Simulation summary

compound	space group	case	functional	nearest-neighbour distance d_NN of Co (neighbour: Ge), charge 0 [Å]	off-center distance of the Co dopant, charge state 0 [Å]	nearest-neighbour distance d_NN of Co (neighbour: Ge), charge -1 [Å]	off-center distance of the Co dopant, charge state -1 [Å]	nearest-neighbour distance d_NN of Co (neighbour: Ge), charge -2 [Å]	off-center distance of the Co dopant, charge state -2 [Å]
diamond-cubic Ge	Fd-3m	Co on Ge's site	DD-RSH-CAM	2.44	0.04	2.41	0.06	2.41	0.02